Calculated properties

Cu2ZnSnSe4 (I-42m), Ni substituting for Cu, 1 in 8 | GGA-PBEsol | calculated energy gap between occupied and unoccupied states 0.000 eV
orthorhombic AlIn2P2As (No. 44), (100) face, 4.2 Å thick | HSE06@PBE | ionisation energy 5.93 eV
cubic Laves phase Zn2Hf, Nb_Hf center, 1 in every 8 substituted | GGA-PBEsol (remark: doubtful) | density of states within about 0.4 eV of the Fermi energy 0.871 states/eV per atom
tetragonal InYN2 (No. 123) | GGA-PBE | cell parameter a 3.411 Å | cell parameter along the c axis 4.825 Å | ρ 6.853 g/cm3 | avg. NN distance rNN 2.412 Å | shortest interatomic distance 2.412 Å